At the r²SCAN+rVV10 level, the ligand transfer F* + Al(CH3)3 → CH3* + AlF(CH3)2, which hands CH3 to a top Sn atom (originally bonded to 6 F) on SnF4(001) facet (surface unit cell of 1.65 nm²) (remark: this method missed its lab check on barriers; a higher saddle may lie on the way; a lower path may exist; its electronic state is in doubt) shows an activation barrier (from the adsorbed state) of 0.29 eV.

At the RPBE ΔSCF on r²SCAN+rVV10 geometries level, a surface Mo atom (bonded to O and 10 Mo, and to N of the adsorbate; 1.0 Å below the adsorbate-free surface's top heavy atom) beside intact adsorbed aniline on 0.5 ML O(3-fold hollow)/Mo(110)-(2×1) (surface concentration Γ = 0.89 nm⁻²) (remark: its lab check passed, but had no case like this) shows a core-level Mo 3d5/2 binding energy (from the Fermi level, calibrated to one measured line) of 228.07 eV and a core-level Mo 3d5/2 binding-energy shift (relative to the substrate's own line) of 0.17 eV.

According to a mean-field microkinetic model on rev-vdW-DF2 (worse than guessing on published processes), thermal Al3Ta ALD with the precursor TaF5 pulsed before the co-reactant AlH3(N(CH3)3) on aluminum-terminated Al3Ta(110) (doses: 10 Pa for 2 s then 100 Pa for 10 s, with 5 s purges) (remark: this model missed its lab check; some by-products' volatility is assumed; growth, off the film's composition, with solid AlF3 favoured; the co-reactant alone keeps depositing its own metal) has a net Al growth per cycle (100 °C) of 14 atoms/nm² and a net Ta growth per cycle (100 °C) of 0.17 atoms/nm².

According to scalar-relativistic r²SCAN, a pair of neutral N and Xe atoms in vacuum (unrestricted formalism, lowest electronic state obtained) has a net number of unpaired spins (0.5 Å apart) of 1, a net number of unpaired spins (0.6 Å apart) of 1, a net number of unpaired spins (0.7 Å apart) of 1, a net number of unpaired spins (0.8 Å apart) of 1, a net number of unpaired spins (0.9 Å apart) of 1 and a net number of unpaired spins (1 Å apart) of 1.

At the r²SCAN level, an O atom (bonded to 2 In and 2 Zn at 2.01 to 2.27 Å) in a-InZnO (In:Zn = 1:5) (pristine, quenched model 1) (remark: such values missed their lab check; a learned potential made the glass) shows a quadrupole coupling C_Q of ¹⁷O of -2.80 MHz and a field-gradient asymmetry η of 0.50.

At the r²SCAN+rVV10 level, OH on clean Co(0001) (adsorbed as the whole molecule, 1.19 per square nanometre) shows a net Bader charge on the adsorbate of -0.62 e, a work function change on adsorption of -0.55 eV and a magnitude of the adsorbate's Hirshfeld spin moment of 0.11 μB.

At the ωB97M-V//ωB97X-D3(BJ) level, gaseous GeCl4(NHMe2) (name: tetrachloro(dimethylamine)germanium) shows a Cl 3p share of the extra electron's orbital in the relaxed anion of 47 %, a Ge 4s share of the extra electron's orbital in the relaxed anion of 33 %, a Ge 4p share of the extra electron's orbital in the relaxed anion of 9 %, a N 2p share of the extra electron's orbital in the relaxed anion of 6 % and a root-mean-square radius of the extra electron's orbital in the relaxed anion of 2.3 Å.

According to HISS, the point defect Al_Si in hafnon (HfSiO4) (total spin moment of 1 μB in the 0 charge state and 0 μB in the -1 charge state) (remark: the same atoms are lower as another defect; such values missed their lab check) has a vertical emission energy if radiative (electron capture at charge 0) of 5.38 eV and a vertical photoionization energy (hole release from charge 0) of 2.83 eV.

According to r²SCAN, N on O's site in amorphous In-Ga-Zn oxide (In:Ga:Zn = 4:2:3) (at an O site originally bonded to Ga at 1.82 Å, Zn at 1.97 Å, Zn at 2.02 Å, In at 2.26 Å) (remark: a learned potential made the glass; not checked against measurements, and a related check on crystals missed; a single hole may be bound too weakly; one site in one model) has an effective correlation energy U of 0.40 eV.

According to HSE, F_i defect in amorphous In-Ga oxide, cation ratio In:Ga = 1:1 (fluoride site in the -1 state, F bound to 2 In (2.26, 2.30 Å), EF at the CB edge, ref. ½F2) (remark: a learned potential made the glass; not checked against measurements; one site in one model) has a formation energy (charge -1) of -2.85 eV.

According to HSE, the point defect Sc_In in bixbyite In2O3 (Ia-3, cubic) (charge +1, spin 1/2, on the In site with 6 O at a mean 2.19 Å, about C1 symmetry, nucleus: O with 1 Sc at 2.19 Å and 3 In at 2.21 to 2.52 Å, with the most spin) has a net p spin on the atom (in its PAW sphere) of 0.603 electrons.

At the rev-vdW-DF2 level, an adsorption layer of SiH on the (10-11) facet of hexagonal MoSi2 with silicon termination (1.07 nm² surface supercell) (remark: not checked against measurements) shows a mean formation energy per adsorbate (0.9 per nm², against SiH4(g) and H2(g)) of -0.89 eV, a mean formation energy per adsorbate (3.7 per nm², against SiH4(g) and H2(g)) of -0.79 eV, a mean formation energy per adsorbate (5.6 per nm², against SiH4(g) and H2(g)) of -0.62 eV, a mean formation energy per adsorbate (7.5 per nm², against SiH4(g) and H2(g)) of -0.54 eV, a mean formation energy per adsorbate (9.4 per nm², against SiH4(g) and H2(g)) of -0.43 eV and a mean formation energy per adsorbate (11.2 per nm², against SiH4(g) and H2(g)) of -0.34 eV.

At the harmonic transition-state theory on rev-vdW-DF2 level, the splitting of Al(C2H5)2(CH3)* into Al(C2H5)2* and CH3* on the Al3Ti(110) surface with aluminum as the outermost layer (remark: this method missed its lab check on barriers) shows a log10 of the forward rate constant in s⁻¹ (200 °C) of 12.4, a log10 of the forward rate constant in s⁻¹ (300 °C) of 12.4, a log10 of the forward rate constant in s⁻¹ (400 °C) of 12.4, a log10 of the backward rate constant in s⁻¹ (300 °C, per site at unit coverages) of 9.9 and a log10 of the reaction probability per collision from the gas (300 °C) of 0.0.

At the HSE06 on r²SCAN+rVV10 geometries level, a substrate-free HfO2 film 4 cation layers thick, cut parallel to the (001) plane of the monoclinic P21/c crystal (double-sided H2O adsorption, 2 per side per 26 Å² cell) (remark: not checked against measurements; sensitive to the arrangement of H; the k-mesh can miss a band edge) shows an ionisation energy (mean of both faces) of 7.13 eV, an electron affinity (mean of both faces) of 1.26 eV and a calculated band gap (counting any surface states) of 5.87 eV.

At the PBEsol + Boltzmann transport with a constant relaxation time level, WRh3 (P63/mmc, hexagonal) (after r2SCAN structural relaxation) (remark: the same calculation in r2SCAN missed its lab check on Hall coefficients for a constant mean free path) shows an ordinary weak-field Hall coefficient at 295 K (negative if electron-like) (field along a) of 3.40 ×10⁻¹⁰ m³/C, an ordinary weak-field Hall coefficient at 295 K (negative if electron-like) (field along c) of 8.47 ×10⁻¹⁰ m³/C and an ordinary weak-field Hall coefficient at 295 K (negative if electron-like) (averaged over directions) of 5.09 ×10⁻¹⁰ m³/C.

According to scalar-relativistic CCSD(T), an isolated pair of neutral Se and Ru atoms (lowest electronic state found, head-on collision, by centre-of-mass energy) (remark: not checked against measurements) has a distance of closest approach (at 1000 eV) of 0.632 Å and a distance of closest approach (at 3000 eV) of 0.457 Å.

At the ωB97M-V/SMD//B3LYP-D4 level, the aqueous cleavage of the Si-O bond of Si(OSiH3)3-OSiH3 (a cluster model of SiO2) by HF2⁻ (3 further explicit waters, etchant at 1 mol/L, associative path) (remark: this method missed its lab check; the change with temperature is unreliable) shows a Gibbs energy barrier at 80 °C (largest rise from the reactants or any minimum reached first) of 66.0 kJ/mol and a log10 of the Eyring rate per bond in s⁻¹ (80 °C, 1 mol/L of etchant) of 3.1.

At the LAK on r²SCAN geometries level, 3C-SiC (F-43m) with Te on 1.56% of the Si sites (7.6×10²⁰ cm⁻³) (periodic array of neutral dopants, at the undoped r2SCAN lattice, no spin-orbit coupling) (remark: not checked against measurements) shows a number of free electrons per dopant of 2.

According to ωB97M-V//ωB97X-D3(BJ), Ir⁺ production in the gas phase through e⁻ + IrH → Ir⁺ + H + 2e⁻ (remark: not checked against measurements; includes a large, rough spin-orbit shift; a ground state's spin is unsure) has a thermochemical threshold energy at 0 K of 11.89 eV.

At the rev-vdW-DF2 level, TiP2 (Pnma) (remark: not checked against measurements) shows a harmonic enthalpy of formation at 298 K (from solid Ti and black phosphorus) of -0.881 eV/atom.

According to CCSD(T)//PBE0-D3(BJ), the gas-phase reaction SiH2(NMe2)2 → SiH(NMe2)2 + H has a bond dissociation enthalpy at 298 K of 386.8 kJ/mol.

At the r²SCAN ΔSCF on r²SCAN+rVV10 geometries level, a surface Ta atom (bonded to H and 5 N, and to Si of the adsorbate; 0.4 Å below the adsorbate-free surface's top heavy atom) beside reacted SiH3(NiPr2) (split into C6H16NSi (on N and Ta) and H (on Ta)) on bare cubic TaN(100), distorted (coverage 0.65 per nm²) (remark: its lab check passed, but had no case like this; the thin slab distorts; the surface is metastable, as it has a lower form; the slab is probably too thin, so it may be 0.4 eV off; other products may be lower) shows a core-level Ta 4f7/2 binding-energy shift (relative to the substrate's own line) of -0.32 eV, an initial-state part of the Ta 4f7/2 shift (relative to the substrate's own line) of -0.50 eV and a final-state (screening) part of the Ta 4f7/2 shift (relative to the substrate's own line) of 0.18 eV.

At the B3LYP-D4/C-PCM level, the first transition state in the aqueous cleavage of the Si-F bond of Si(OSiH3)(OH)2-F (a cluster model of fluorinated SiO2) by OH⁻ (3 further explicit waters, etchant at 1 mol/L, associative path; at this point: Si-O forms and 2 H transfers) shows a Si-F distance (bond to the leaving group) of 1.670 Å, a magnitude of the imaginary frequency of 200 cm-1, a Si-O distance (forming bond) of 2.138 Å and an angle between the forming bond and the bond to the leaving group of 178 degrees.

According to r²SCAN+rVV10, one NH3 molecule in 7 at.% F-doped silica glass (SiOF) modeled as Si36F8O68 (at rest in the deepest energy well of a single cell, centered 1.19 Å from the closest atom of the undisturbed matrix, with a closest contact of 1.97 Å between N and Si) (remark: the glass is a bond-switching model) has a harmonic wavenumber of the guest with the glass held still (highest mode) of 3550 cm-1, a harmonic wavenumber of the guest with the glass held still (2nd highest mode) of 3520 cm-1, a harmonic wavenumber of the guest with the glass held still (3rd highest mode) of 3420 cm-1, a harmonic wavenumber of the guest with the glass held still (4th highest mode) of 1620 cm-1, a harmonic wavenumber of the guest with the glass held still (5th highest mode) of 1620 cm-1 and a harmonic wavenumber of the guest with the glass held still (6th highest mode) of 1300 cm-1.

At the r²SCAN level, arsenic hopping between interstitial positions in diamond cubic Si (Fd-3m, cubic) (path: the lowest for long-range travel, charge -1) (remark: a rival form or path lies close; this method missed its lab check) shows a migration barrier at a hydrostatic volume change of -1.5% of 0.598 eV, a migration barrier at a hydrostatic volume change of +1.5% of 0.574 eV, a migration barrier at +2% biaxial strain in the (001) plane in the most favourable orientation of 0.350 eV, a migration barrier at -1% strain under uniaxial stress along [110] in the most favourable orientation of 0.554 eV and a migration barrier at +1% strain under uniaxial stress along [110] in the most favourable orientation of 0.593 eV.

According to harmonic transition-state theory on optB88-vdW//rev-vdW-DF2, the dissociation of adsorbed CH3C(CH2)CH2 into adsorbed CH3C(CH)CH2 and H on the N/Ti-terminated TiN(100) surface (remark: the same calculation in rev-vdW-DF2 missed its lab check on barriers) has a log10 of the forward rate constant in s⁻¹ (200 °C) of -7.4, a log10 of the forward rate constant in s⁻¹ (300 °C) of -3.9, a log10 of the forward rate constant in s⁻¹ (400 °C) of -1.3 and a log10 of the backward rate constant in s⁻¹ (300 °C, per site at unit coverages) of 8.9.

According to transition-state theory on optB88-vdW//r²SCAN+rVV10, the reaction Mo(MeCp)(CO)2(NO) → C8H6MoNO3* + H* (by C-H scission; Mo(MeCp)(CO)2(NO) = dicarbonyl(methylcyclopentadienyl)(nitrosyl)molybdenum) on clean Pt(111) (supercell area 1.07 nm², p_gas = 10 Pa) (remark: r2SCAN+rVV10 missed its lab check on sticking probabilities; its electronic state is in doubt; with estimated vibrations) has a log10 of the rate constant of the reaction from the adsorbed state in s⁻¹ (250 °C) of 4.0.

At the optB88-vdW//rev-vdW-DF2 level, CH3C(CH2)CH3(ads) on Ru(0001) (remark: the same calculation in rev-vdW-DF2 missed its lab check) shows an adsorption energy (negative if bound) of -1.35 eV and a formation energy (against CH4(g) and H2(g)) of 1.92 eV.

According to HSE06 on r²SCAN+rVV10 geometries, the 180° DW on (10-10) in wurtzite-type Al0.667Lu0.333N (zigzag-type IDB*, one random solid-solution snapshot, N = 216 sites) (remark: not checked against measurements) has a wall energy of 151 mJ/m² and a mean barrier for the wall to move one step, held flat of 375 mJ/m².

At the r²SCAN with semicore states level, an In atom (bonded to 6 O at 2.06 to 2.35 Å) in amorphous InGaZnO4 (cooled at 270 K/ps) (defect-free, quenched sample 2) (remark: such values missed their lab check, which had only other elements; a learned potential made the glass) shows a quadrupole coupling C_Q of ¹¹⁵In of -254 MHz.

According to r²SCAN + Landauer transport, the Σ9 (111)/(-1-15)[1-10] asymmetric tilt grain boundary in rock-salt HfN (remark: this method missed its lab check on pure metals' clean boundaries; a lower structure may exist; may not be converged) has a specific resistance of 1.85 fΩ m², a mean electron reflection probability (incident from the (111) grain) of 69.1 %, a mean electron reflection probability (incident from the (-1-15) grain) of 66.6 % and a Landauer conductance per area of 0.3666 ×10¹⁵ S/m².

According to DD-PBE0 on HSE06 geometries, C on N's site in wurtzite AlN (P63mc) (charge +2, spin 1/2, about Cs symmetry, nucleus: Al with 4 N at 1.88 to 1.91 Å, 4.96 Å from the atom with the most spin, mean of 2 alike) (remark: this charge is never the stable one; the ground state is unsure) has a quadrupole coupling eQVzz/h of ²⁷Al of -2.29 MHz and a net spin on the atom (in its Voronoi cell) of 0.004 electrons.